Task: estimate the DFT-r2SCAN result for the (100) face of TiMoSi2 (No. 31) (7.9 Å thick film) (remark: doubtful: it includes the strain energy of another functional's geometry).
Answer: surface energy per unit area 2.00 J m-2

Q: What does PET-OMat-S (machine-learned potential) give for the (101) surface of Bi2O2Se (I4/mmm) (7.5 Å film)?
A: The surface energy per unit area is 0.35 J m-2.

Q: What does Stillinger-Weber (force field) give for the (11-20) surface of Zn2SSe (R3m) (7.9 Å film)?
A: The surface energy per unit area is 1.04 J m-2.

Task: estimate the DFT-PBE result for the (110) face of rock-salt CaS (10.0 Å thick film).
Answer: surface energy per unit area 0.99 J m-2

Q: What does DFT-PBEsol give for the (11-20) face of δ′-NbN (4.4 Å thick film)?
A: The surface energy per unit area is 2.86 J m-2.

Q: What does MACE-MPA-0 (machine-learned potential) give for the (010) face of PdAuIn4Sb4 (No. 21) (17.7 Å thick film)?
A: The surface energy per unit area is 0.30 J m-2.

Task: estimate the DFT-PBEsol result for the (001) face of Ti2WGe6 (No. 21) (6.7 Å thick film).
Answer: surface energy per unit area 1.71 J m-2

Task: estimate the DFT-PBEsol result for the (001) face of Ba2SnO4 (No. 139) (20.2 Å thick film) (remark: doubtful: it includes the strain energy of another functional's geometry).
Answer: surface energy per unit area 0.55 J m-2

Task: estimate the MACE-MPA-0+D3(BJ) (machine-learned potential) result for the (110) face of thortveitite-type Y2Si2O7 (5.4 Å thick film).
Answer: surface energy per unit area 1.34 J m-2

Q: What does DFT-PBEsol give for the (010) surface of orthorhombic PtSi (Pnma) (3.6 Å film)?
A: The surface energy per unit area is 1.55 J m-2.

Q: What does PW91 give for the (100) face of BaCdPF (No. 129) (13.1 Å thick film) (remark: doubtful: it includes the strain energy of another functional's geometry)?
A: The surface energy per unit area is 0.60 J m-2.

Task: estimate the PET-MAD-S 1.6 (machine-learned potential) result for the (110) face of LiAsSe2 (No. 12) (10.9 Å thick film).
Answer: surface energy per unit area 0.13 J m-2

Task: estimate the DFT-PBEsol result for the (11-20) face of TaSiC2 (No. 160) (9.6 Å thick film).
Answer: surface energy per unit area 2.06 J m-2

Task: estimate the PET-OMat-S (machine-learned potential) result for the (001) face of altaite (PbTe) (12.9 Å thick film).
Answer: surface energy per unit area 0.10 J m-2

Q: What does DFT-PBEsol give for the (010) face of CoAgAs4 (No. 14) (6.0 Å thick film) (remark: doubtful: it includes the strain energy of another functional's geometry)?
A: The surface energy per unit area is 0.59 J m-2.

Experimentally, TiC (Fm-3m) has a mean surface energy of 1.19 J/m² (polycrystal).
Q: What does MEAM (force field) give for the (001) surface of rock-salt TiC (Fm-3m) (6.5 Å film)?
A: The surface energy per unit area is 2.96 J m-2.

Q: What does DFT-r2SCAN give for the (010) face of orthorhombic KCNS (16.4 Å thick film)?
A: The surface energy per unit area is 0.21 J m-2.

Task: estimate the DFT-r2SCAN result for the (110) face of cubic BP (14.4 Å thick film) (remark: doubtful: it includes the strain energy of another functional's geometry).
Answer: surface energy per unit area 2.10 J m-2

Q: What does PBE+D3(BJ) give for the (010) face of In2GaP2As (No. 44) (8.3 Å thick film) (remark: doubtful: it includes the strain energy of another functional's geometry)?
A: The surface energy per unit area is 0.77 J m-2.

Q: What does SevenNet-l3i5 (machine-learned potential) give for the (11-20) face of TiNiSi4 (No. 166) (5.5 Å thick film)?
A: The surface energy per unit area is 1.51 J m-2.

Q: What does DFT-PBE give for the (110) surface of TiMoSi4 (F222) (6.1 Å film)?
A: The surface energy per unit area is 2.31 J m-2.

In experiments on TaC (phase not stated), the mean surface energy is 1.29 J/m² (1373 K).
Q: What does revPBE give for the (001) surface of rock-salt TaC (Fm-3m) (8.9 Å film) (remark: doubtful: it includes the strain energy of another functional's geometry)?
A: The surface energy per unit area is 1.51 J m-2.

Q: What does EAM (force field) give for the (010) surface of WMo2 (Cmmm) (6.6 Å film)?
A: The surface energy per unit area is 2.46 J m-2.

Q: What does DFT-PBEsol give for the (110) surface of cubic BAs (F-43m) (15.3 Å film) (remark: doubtful: it includes the strain energy of another functional's geometry)?
A: The surface energy per unit area is 1.67 J m-2.